Simulation summary

| Crystal | Space group | System | Theory | Remark | Result |
|---|---|---|---|---|---|
| V4CaO10 | Pmm2 | spin-polarized, FM | PBEsol | - | volume 12.8 Å3/atom |
| InAg | P4mm | Cmm2 starting geometry | PBEsol+D3(BJ) | doubtful: it includes the strain energy of another functional's geometry | formation enthalpy 0.04 eV per atom |